Simulation summary

Q: What does DFT-r2SCAN give for Pd8Ga2Ge (space group Immm, #71)?
A: The σ_abs/V for a small spherical nanoparticle in water at λ = 400–700 nm is 18 μm²/μm³ and the σ_abs/V for a small spherical nanoparticle in water at λ = 700–1350 nm is 4.6 μm²/μm³.

Q: What does r2SCAN+rVV10 give for La2NiCuBi4 (space group P-4m2, #115)?
A: The σ_abs/V for a small spherical nanoparticle in water at λ = 400–700 nm is 17 μm²/μm³ and the σ_abs/V for a small spherical nanoparticle in water at λ = 700–1350 nm is 6.7 μm²/μm³.

Task: estimate the DFT-r2SCAN result for CaLaPtGa (space group Amm2, #38).
Answer: σ_abs/V for a small spherical nanoparticle in water at λ = 400–700 nm 25 μm²/μm³ and σ_abs/V for a small spherical nanoparticle in water at λ = 700–1350 nm 5.4 μm²/μm³

Q: What does DFT-r2SCAN give for SrMg9Pd2 (space group I41/amd, #141)?
A: The σ_abs/V for a small spherical nanoparticle in water at λ = 400–700 nm is 22 μm²/μm³ and the σ_abs/V for a small spherical nanoparticle in water at λ = 700–1350 nm is 2.8 μm²/μm³.

Task: estimate the DFT-r2SCAN result for ZrNbGe (space group I4/mmm).
Answer: σ_abs/V for a small spherical nanoparticle in water at λ = 400–700 nm 14 μm²/μm³ and σ_abs/V for a small spherical nanoparticle in water at λ = 700–1350 nm 4.8 μm²/μm³

Task: estimate the r2SCAN+rVV10 result for Sc3Te4 (space group Cmmm).
Answer: σ_abs/V for a small spherical nanoparticle in water at λ = 400–700 nm 12 μm²/μm³ and σ_abs/V for a small spherical nanoparticle in water at λ = 700–1350 nm 4.5 μm²/μm³

Task: estimate the DFT-r2SCAN result for Y6GeAs2S3 (space group C2/m, #12).
Answer: σ_abs/V for a small spherical nanoparticle in water at λ = 400–700 nm 13 μm²/μm³ and σ_abs/V for a small spherical nanoparticle in water at λ = 700–1350 nm 17 μm²/μm³

Task: estimate the DFT-r2SCAN result for SrLaAgSi3 (space group Fmmm).
Answer: σ_abs/V for a small spherical nanoparticle in water at λ = 400–700 nm 12 μm²/μm³ and σ_abs/V for a small spherical nanoparticle in water at λ = 700–1350 nm 6.4 μm²/μm³

Task: estimate the DFT-r2SCAN result for Cu2P (space group Fm-3m).
Answer: σ_abs/V for a small spherical nanoparticle in water at λ = 400–700 nm 31 μm²/μm³ and σ_abs/V for a small spherical nanoparticle in water at λ = 700–1350 nm 2.1 μm²/μm³

Q: What does r2SCAN+rVV10 give for Fr2Hg3Po2 (space group C2/m, #12)?
A: The σ_abs/V for a small spherical nanoparticle in water at λ = 400–700 nm is 13 μm²/μm³ and the σ_abs/V for a small spherical nanoparticle in water at λ = 700–1350 nm is 3.3 μm²/μm³.

Task: estimate the DFT-r2SCAN result for Sr2Pd4PtGe3 (space group P-4m2, #115).
Answer: σ_abs/V for a small spherical nanoparticle in water at λ = 400–700 nm 30 μm²/μm³ and σ_abs/V for a small spherical nanoparticle in water at λ = 700–1350 nm 6.0 μm²/μm³

Task: estimate the DFT-r2SCAN result for HfRhZnAl (space group F-43m).
Answer: σ_abs/V for a small spherical nanoparticle in water at λ = 400–700 nm 12 μm²/μm³ and σ_abs/V for a small spherical nanoparticle in water at λ = 700–1350 nm 2.4 μm²/μm³

Q: What does DFT-r2SCAN give for Hf2NbB6 (space group P6/mmm, #191)?
A: The σ_abs/V for a small spherical nanoparticle in water at λ = 400–700 nm is 16 μm²/μm³ and the σ_abs/V for a small spherical nanoparticle in water at λ = 700–1350 nm is 6.6 μm²/μm³.

Task: estimate the DFT-r2SCAN result for Ti2GaSb3 (space group P-4m2, #115).
Answer: σ_abs/V for a small spherical nanoparticle in water at λ = 400–700 nm 7.3 μm²/μm³ and σ_abs/V for a small spherical nanoparticle in water at λ = 700–1350 nm 4.3 μm²/μm³

Task: estimate the DFT-r2SCAN result for ScZr2InN (space group P4/mmm).
Answer: σ_abs/V for a small spherical nanoparticle in water at λ = 400–700 nm 10 μm²/μm³ and σ_abs/V for a small spherical nanoparticle in water at λ = 700–1350 nm 5.7 μm²/μm³

Q: What does DFT-r2SCAN give for Cu3Ag (space group C2/m, #12)?
A: The σ_abs/V for a small spherical nanoparticle in water at λ = 400–700 nm is 31 μm²/μm³ and the σ_abs/V for a small spherical nanoparticle in water at λ = 700–1350 nm is 0.93 μm²/μm³.

Q: What does DFT-r2SCAN give for Pd2Zn3Al2 (space group C2/m)?
A: The σ_abs/V for a small spherical nanoparticle in water at λ = 400–700 nm is 15 μm²/μm³ and the σ_abs/V for a small spherical nanoparticle in water at λ = 700–1350 nm is 4.3 μm²/μm³.

Task: estimate the DFT-r2SCAN result for La2PtCu3Ga4 (space group P-4m2, #115).
Answer: σ_abs/V for a small spherical nanoparticle in water at λ = 400–700 nm 25 μm²/μm³ and σ_abs/V for a small spherical nanoparticle in water at λ = 700–1350 nm 5.2 μm²/μm³

Task: estimate the DFT-r2SCAN result for Ta4WMn5 (space group P4/mmm, #123).
Answer: σ_abs/V for a small spherical nanoparticle in water at λ = 400–700 nm 7.1 μm²/μm³ and σ_abs/V for a small spherical nanoparticle in water at λ = 700–1350 nm 2.3 μm²/μm³

Q: What does DFT-r2SCAN give for Mg2Ag6Sn (space group C2/m, #12)?
A: The σ_abs/V for a small spherical nanoparticle in water at λ = 400–700 nm is 15 μm²/μm³ and the σ_abs/V for a small spherical nanoparticle in water at λ = 700–1350 nm is 3.5 μm²/μm³.

Task: estimate the DFT-r2SCAN result for CaZn2 (space group Fd-3m, #227).
Answer: σ_abs/V for a small spherical nanoparticle in water at λ = 400–700 nm 26 μm²/μm³ and σ_abs/V for a small spherical nanoparticle in water at λ = 700–1350 nm 2.8 μm²/μm³

Q: What does DFT-r2SCAN give for MoGa5 (space group R-3c, #167)?
A: The σ_abs/V for a small spherical nanoparticle in water at λ = 400–700 nm is 7.2 μm²/μm³ and the σ_abs/V for a small spherical nanoparticle in water at λ = 700–1350 nm is 3.8 μm²/μm³.

Task: estimate the DFT-r2SCAN result for Mg2Pt3Al5 (space group Cmc21, #36).
Answer: σ_abs/V for a small spherical nanoparticle in water at λ = 400–700 nm 20 μm²/μm³ and σ_abs/V for a small spherical nanoparticle in water at λ = 700–1350 nm 3.7 μm²/μm³

Task: estimate the DFT-r2SCAN result for CsAg2Hg2F7 (space group I4/mmm, #139).
Answer: σ_abs/V for a small spherical nanoparticle in water at λ = 400–700 nm 2.2 μm²/μm³ and σ_abs/V for a small spherical nanoparticle in water at λ = 700–1350 nm 0.56 μm²/μm³

Q: What does DFT-r2SCAN give for Zr4IrSi (space group P4/mcc)?
A: The σ_abs/V for a small spherical nanoparticle in water at λ = 400–700 nm is 16 μm²/μm³ and the σ_abs/V for a small spherical nanoparticle in water at λ = 700–1350 nm is 4.8 μm²/μm³.

Q: What does DFT-r2SCAN give for Nb6Mo5Zn (space group Immm, #71)?
A: The σ_abs/V for a small spherical nanoparticle in water at λ = 400–700 nm is 10 μm²/μm³ and the σ_abs/V for a small spherical nanoparticle in water at λ = 700–1350 nm is 3.1 μm²/μm³.

Q: What does DFT-r2SCAN give for La2Pd4CuGe3 (space group P-4m2, #115)?
A: The σ_abs/V for a small spherical nanoparticle in water at λ = 400–700 nm is 23 μm²/μm³ and the σ_abs/V for a small spherical nanoparticle in water at λ = 700–1350 nm is 7.5 μm²/μm³.

Task: estimate the DFT-r2SCAN result for Nb5Rh (space group Cmmm, #65).
Answer: σ_abs/V for a small spherical nanoparticle in water at λ = 400–700 nm 12 μm²/μm³ and σ_abs/V for a small spherical nanoparticle in water at λ = 700–1350 nm 2.6 μm²/μm³

Task: estimate the DFT-r2SCAN result for Ti2PtCu (space group I4/mmm, #139).
Answer: σ_abs/V for a small spherical nanoparticle in water at λ = 400–700 nm 18 μm²/μm³ and σ_abs/V for a small spherical nanoparticle in water at λ = 700–1350 nm 5.2 μm²/μm³

Task: estimate the r2SCAN+rVV10 result for Sr6Bi3O2 (space group I4/mmm).
Answer: σ_abs/V for a small spherical nanoparticle in water at λ = 400–700 nm 4.0 μm²/μm³ and σ_abs/V for a small spherical nanoparticle in water at λ = 700–1350 nm 10 μm²/μm³

Task: estimate the DFT-r2SCAN result for Y3Au3Al8 (space group C2/m, #12).
Answer: σ_abs/V for a small spherical nanoparticle in water at λ = 400–700 nm 13 μm²/μm³ and σ_abs/V for a small spherical nanoparticle in water at λ = 700–1350 nm 4.6 μm²/μm³

Task: estimate the DFT-r2SCAN result for Fe2IrGa (space group F-43m, #216).
Answer: σ_abs/V for a small spherical nanoparticle in water at λ = 400–700 nm 14 μm²/μm³ and σ_abs/V for a small spherical nanoparticle in water at λ = 700–1350 nm 5.8 μm²/μm³